Calculated properties

crystal & space group & functional & result \\
\hline
tetragonal BaAu$_{2}$SnSi & P4/nmm & r²SCAN & avg. Bader vol. (Ba) 24.9 Å^3; avg. Bader vol. (Au) 25.8 Å^3; avg. Bader vol. (Sn) 24.8 Å^3; avg. Bader vol. (Si) 16.6 Å^3 \\
triclinic PdVTe$_{6}$ & P$\bar{1}$ & r²SCAN+rVV10 & avg. Bader vol. (Pd) 18.8 Å^3; avg. Bader vol. (V) 11.6 Å^3; avg. Bader vol. (Te) 31.1 Å^3 \\
orthorhombic HfZrZn$_{2}$Al & Amm2 & r²SCAN & avg. Bader vol. (Hf) 16.8 Å^3; avg. Bader vol. (Zr) 16.4 Å^3; avg. Bader vol. (Zn) 18.0 Å^3; avg. Bader vol. (Al) 18.3 Å^3 \\
rhombohedral Mg$_{3}$Cu$_{2}$Al$_{7}$ & R$\bar{3}$m & r²SCAN & avg. Bader vol. (Mg) 7.0 Å^3; avg. Bader vol. (Cu) 26.1 Å^3; avg. Bader vol. (Al) 18.9 Å^3 \\
Ba2In4Sn3Ge & P-4m2 & r²SCAN & avg. Bader vol. (Ba) 30.4 Å^3; avg. Bader vol. (In) 28.2 Å^3; avg. Bader vol. (Sn) 34.1 Å^3; avg. Bader vol. (Ge) 30.1 Å^3 \\
monoclinic Ba$_{2}$LaWO$_{6}$ & P2$_{1}$/c & r²SCAN+U & avg. Bader vol. (Ba) 23.6 Å^3; avg. Bader vol. (La) 17.7 Å^3; avg. Bader vol. (W) 9.6 Å^3; avg. Bader vol. (O) 14.3 Å^3 \\
monoclinic Ag$_{2}$GaSe$_{2}$S & Cc & r²SCAN & avg. Bader vol. (Ag) 22.3 Å^3; avg. Bader vol. (Ga) 14.3 Å^3; avg. Bader vol. (Se) 30.2 Å^3; avg. Bader vol. (S) 25.7 Å^3 \\
tetragonal RbNbO$_{3}$ & P4mm & r²SCAN & avg. Bader vol. (Rb) 23.2 Å^3; avg. Bader vol. (Nb) 10.5 Å^3; avg. Bader vol. (O) 15.8 Å^3 \\
monoclinic BaNi$_{3}$Ge$_{2}$ & C2/m & r²SCAN & avg. Bader vol. (Ba) 27.0 Å^3; avg. Bader vol. (Ni) 13.6 Å^3; avg. Bader vol. (Ge) 20.6 Å^3 \\
monoclinic CsTl(NO$_{3}$)$_{2}$ & C2/c & r²SCAN & avg. Bader vol. (Cs) 36.4 Å^3; avg. Bader vol. (Tl) 31.6 Å^3; avg. Bader vol. (N) 6.2 Å^3; avg. Bader vol. (O) 16.8 Å^3 \\
hexagonal Zr$_{3}$Rh$_{2}$Sn$_{3}$ & P$\bar{6}$2m & r²SCAN & avg. Bader vol. (Zr) 14.5 Å^3; avg. Bader vol. (Rh) 21.6 Å^3; avg. Bader vol. (Sn) 24.9 Å^3 \\
triclinic CsTl$_{2}$NpI$_{8}$ & P$\bar{1}$ & r²SCAN+U & avg. Bader vol. (Cs) 43.5 Å^3; avg. Bader vol. (Tl) 33.8 Å^3; avg. Bader vol. (Np) 21.2 Å^3; avg. Bader vol. (I) 50.6 Å^3 \\
monoclinic Li$_{2}$BaGeTeS$_{3}$ & Cm & r²SCAN+rVV10 & avg. Bader vol. (Li) 4.1 Å^3; avg. Bader vol. (Ba) 26.9 Å^3; avg. Bader vol. (Ge) 13.9 Å^3; avg. Bader vol. (Te) 46.0 Å^3; avg. Bader vol. (S) 33.6 Å^3 \\
trigonal W$_{2}$MoTe$_{2}$Se$_{4}$ & P3m1 & r²SCAN+rVV10 & avg. Bader vol. (W) 15.3 Å^3; avg. Bader vol. (Mo) 14.2 Å^3; avg. Bader vol. (Te) 29.6 Å^3; avg. Bader vol. (Se) 25.5 Å^3 \\
triclinic C$_{26}$H$_{20}$N$_{2}$S$_{6}$ & P$\bar{1}$ & r²SCAN+rVV10 & avg. Bader vol. (C) 9.9 Å^3; avg. Bader vol. (H) 6.7 Å^3; avg. Bader vol. (N) 10.4 Å^3; avg. Bader vol. (S) 27.4 Å^3 \\
CsRbNpF6 & P-31c & r²SCAN+U & avg. Bader vol. (Cs) 38.1 Å^3; avg. Bader vol. (Rb) 27.0 Å^3; avg. Bader vol. (Np) 17.0 Å^3; avg. Bader vol. (F) 19.1 Å^3 \\
monoclinic K$_{2}$AcUSe$_{4}$ & P2/m & r²SCAN+rVV10 & avg. Bader vol. (K) 21.9 Å^3; avg. Bader vol. (Ac) 25.8 Å^3; avg. Bader vol. (U) 23.5 Å^3; avg. Bader vol. (Se) 41.1 Å^3 \\
C17H16HgO2S2 & P21 & r²SCAN+rVV10 & avg. Bader vol. (Hg) 23.8 Å^3; avg. Bader vol. (H) 6.4 Å^3; avg. Bader vol. (C) 10.5 Å^3; avg. Bader vol. (O) 14.7 Å^3; avg. Bader vol. (S) 24.4 Å^3 \\
Fe6O7F5 & C2 & r²SCAN+U & avg. Bader vol. (Fe) 7.6 Å^3; avg. Bader vol. (O) 12.9 Å^3; avg. Bader vol. (F) 12.1 Å^3 \\
CaAgGa2 & Cmcm & r²SCAN & avg. Bader vol. (Ca) 13.9 Å^3; avg. Bader vol. (Ag) 23.3 Å^3; avg. Bader vol. (Ga) 21.3 Å^3 \\
Mg4Pd4Si3 & C2/c & r²SCAN & avg. Bader vol. (Mg) 6.2 Å^3; avg. Bader vol. (Pd) 25.2 Å^3; avg. Bader vol. (Si) 18.9 Å^3 \\
rhombohedral BaSrZnAl & R3m & r²SCAN+rVV10 & avg. Bader vol. (Ba) 44.8 Å^3; avg. Bader vol. (Sr) 40.0 Å^3; avg. Bader vol. (Zn) 32.6 Å^3; avg. Bader vol. (Al) 32.3 Å^3 \\
monoclinic KTlO & C2/m & r²SCAN & avg. Bader vol. (K) 21.0 Å^3; avg. Bader vol. (Tl) 34.0 Å^3; avg. Bader vol. (O) 15.4 Å^3 \\
TmRh4B4 & Ccce & r²SCAN & avg. Bader vol. (Tm) 13.4 Å^3; avg. Bader vol. (Rh) 14.8 Å^3; avg. Bader vol. (B) 7.7 Å^3 \\